Simulation summary

[hybrid DFT (HSE06)] beta-SiC, Ni replacing Si (NiSi), most stable geometry for each charge state (remark: it may have changed its form; not checked against measurements): transition level above the valence band top at -1% strain under uniaxial stress along [110] in the most favourable orientation (0/-1) = 0.952 eV
[hybrid DFT (HSE06)] Si-I, substitutional Cu atom (CuSi), most stable geometry for each charge state (remark: the spin is unsure; it may have changed its form): transition level above the valence band top at -1% strain under uniaxial stress along [110] in the most favourable orientation (-1/-2) = 0.900 eV